## ZnS [P3m1, #156], +2.4% biaxial strain in the (0001) plane
r²SCAN results
lattice strain perpendicular to the (0001) planes: -1.407 %

## Hf$_3$S$_3$Se$_2$Te [P3m1, #156], +1.5% biaxial strain in the (0001) plane
r2SCAN+D3(BJ) results
lattice strain perpendicular to the (0001) planes: -0.719 %

## MgCdHg4Te6 [P3m1], +1% biaxial strain in the (0001) plane
r²SCAN results
lattice strain perpendicular to the (0001) planes: -0.764 %

## GaAlAsSb [P3m1, #156], -3.6% biaxial strain in the (0001) plane
r²SCAN results
lattice strain perpendicular to the (0001) planes: 1.535 %

## TiSiC$_2$ [R3m, #160], +2% biaxial strain in the (0001) plane
r²SCAN results
lattice strain perpendicular to the (0001) planes: -0.990 %

## Rh [P6$_3$/mmc, #194], -1% biaxial strain in the (0001) plane
r²SCAN results
lattice strain perpendicular to the (0001) planes: 0.634 %

## TaNb$_5$S$_6$ [P-31m, #162], +3% biaxial strain in the (0001) plane
r²SCAN results
lattice strain perpendicular to the (0001) planes: -2.188 %

## Sc$_2$PbSnO$_6$ [R3, #146], +1% biaxial strain in the (0001) plane
HSE06 results
lattice strain perpendicular to the (0001) planes: -0.871 %

## In$_4$Al$_2$PSb$_5$ [P3m1, #156], +1.5% biaxial strain in the (0001) plane
r²SCAN results
lattice strain perpendicular to the (0001) planes: -0.705 %

## GdCuO$_2$ [P6$_3$/mmc, #194], -2% biaxial strain in the (0001) plane
PBEsol results
lattice strain perpendicular to the (0001) planes: 1.433 %

## BaSrCa2O2Te2 [P3m1], +1.2% biaxial strain in the (0001) plane
r²SCAN results
lattice strain perpendicular to the (0001) planes: -1.203 %

## Sn$_4$Ge$_7$Si [P3m1, #156], -1% biaxial strain in the (0001) plane
r²SCAN results
lattice strain perpendicular to the (0001) planes: 0.426 %

## Cd$_4$Zn$_3$S$_6$Se [R3m, #160], -0.5% biaxial strain in the (0001) plane
HSE06 results
lattice strain perpendicular to the (0001) planes: 0.356 %

## Zn4InGaO7 [P63/mmc], -1.2% biaxial strain in the (0001) plane
r²SCAN results
lattice strain perpendicular to the (0001) planes: 1.045 %

## Cs$_2$Rb$_2$BeAsP [R3m, #160], +0.75% biaxial strain in the (0001) plane
r²SCAN results
lattice strain perpendicular to the (0001) planes: -0.318 %

## In$_2$Sb$_2$S$_3$Se$_3$ [R3m, #160], +2% biaxial strain in the (0001) plane
r2SCAN+D3(BJ) results
lattice strain perpendicular to the (0001) planes: -2.068 %